crystal	system	functional	remark	result
the aqueous equilibrium [WOF(OH)2(H2O)2] ⇌ [WOF(OH)3]⁻ + H2O + H⁺	-	ωB97M-V/SMD//B3LYP-D4 with 12 explicit outer waters	this method missed its lab check; the method's mean absolute error on like measurements is 1.6 log units	pKa at 25 °C 6.1; standard Gibbs energy of reaction at 25 °C 35.1 kJ/mol
reaction Ru(chd)(CO)3* → Ru(chd)(CO)2* + CO* on Ru(10-11)	chd: 1,3-cyclohexadiene	harmonic transition-state theory on optB88-vdW//rev-vdW-DF2	the same calculation in rev-vdW-DF2 missed its lab check on barriers; no saddle, as the path falls straight to the products	log10 of the forward rate constant in s⁻¹ (200 °C) 11.6; log10 of the forward rate constant in s⁻¹ (300 °C) 11.9; log10 of the forward rate constant in s⁻¹ (400 °C) 12.0; log10 of the backward rate constant in s⁻¹ (300 °C, per site at unit coverages) 7.1; log10 of the reaction probability per collision from the gas (300 °C) 0.0
SiO2 on Si0.5Ge0.5(001) strained to Si	Si dangling bond (backed by two Si and one Ge, a centre of the Pb family) with added H near the interface, 0.9 Å into the Si0.5Ge0.5 from interface 1	HISS	one site in one model; a lower structure may be missing; the same calculation in HSE06 missed its lab check	binding energy (positive if bound) relative to a free H atom (charge 0 before and after) 3.49 eV; binding energy (positive if bound) relative to a free H atom (Fermi level at the VBM of Si0.5Ge0.5) 3.49 eV; binding energy (positive if bound) relative to a free H atom (Fermi level at mid-gap of Si0.5Ge0.5) 3.49 eV; binding energy (positive if bound) relative to a free H atom (Fermi level at the CBM of Si0.5Ge0.5) 3.13 eV
β-gallium(III) oxide	P dopant on an O site (PO), on the O site with 4 Ga neighbours at a mean 2.01 Å, and after taking an electron on the O site with 3 Ga neighbours at a mean 1.87 Å, net spin 0 μB at charge +7 and 1 μB at charge +6	DD-r2SCAN + one-dimensional multiphonon theory with HSE06 coupling	it has rearranged away from the named sites; the same atoms are lower as another defect; one charge is never the lowest (negative U); an unsure charge correction; one vibration describes it poorly; from an extrapolated curve; near or past the s-wave limit, so it only shows fast capture; such values missed their lab check badly, and real capture can be far faster	direct multiphonon capture cross-section at 300 K (electron capture at charge +7) 2.2e-12 cm²
SiOCN (amorphous, 11 at% H, model formula Si40O40N18C10H14)	reaction Si-N + H2S → Si-SH + H-N of one molecule with one Si-N bond, one representative reaction site, 1.74 Å bond, target Si linked to 3 O and 1 N, leaving-group N linked to 1 H and 2 Si at 107° and 139° to that bond	transition-state theory on r2SCAN+rVV10	not checked against measurements; the glass is a bond-switching model; the attacked bond doesn't fully break; no tunnelling or back reaction	log10 of the prefactor in s⁻¹ (including the zero-point term, 25 °C) 12.2; log10 of the rate constant in s⁻¹ (once the molecule is beside the bond, 400 °C) -8.0; log10 of the rate per bond in s⁻¹ (in equilibrium with the gas at 1 bar, 400 °C) -12.2; log10 of the prefactor in s⁻¹ (including the zero-point term, 400 °C) 11.6; log10 of the rate constant in s⁻¹ (once the molecule is beside the bond, 900 °C) 0.2; log10 of the rate per bond in s⁻¹ (in equilibrium with the gas at 1 bar, 900 °C) -4.9
amorphous indium gallium zinc oxide with an atomic ratio of In:Ga:Zn = 1:4:1	O atom (bonded to 1 In and 3 Ga; 3.73 Å from the defect) at interstitial H (charge +1; as a hydroxyl; nearest metals Zn at 2.4 Å, Ga at 2.5 Å, Ga at 2.5 Å, In at 2.7 Å and In at 2.8 Å)	r2SCAN	such values missed their lab check; a learned potential made the glass	quadrupole coupling C_Q of ¹⁷O 2.93 MHz; field-gradient asymmetry η 0.41
α-cristobalite SiO2(101) with a single-silanol density of 4.9 nm⁻²	loss peak (mostly the bend of OH bonded to Si) in the infrared difference spectrum (after less before, reacting groups only, field normal to the surface, 20 cm-1 line width) of the step Si-O-H* + HfCl4 → Si-O-HfCl3* + HCl (earlier: SiCl4 binds at O-H and loses Cl as HCl, then H2O replaces the grafted group's Cl with OH, releasing HCl (three times)), cell area 1.6 nm²	r2SCAN+rVV10	such values missed their lab check in r2SCAN+rVV10; the product may have lower forms	harmonic wavenumber 1236 cm-1
freestanding (110)-oriented cubic fluorite CeO2 (Fm-3m) film 8 cation layers thick	double-sided NH3 adsorption, 2 per side per 42 Å² cell	r2SCAN+rVV10	not checked against measurements	effective coordination number in cation layer 1 (counted from the surface, mean of both faces) 6.0; effective coordination number in cation layer 2 (counted from the surface, mean of both faces) 8.0; effective coordination number in cation layer 3 (counted from the surface, mean of both faces) 7.9; effective coordination number in cation layer 4 (counted from the surface, mean of both faces) 8.0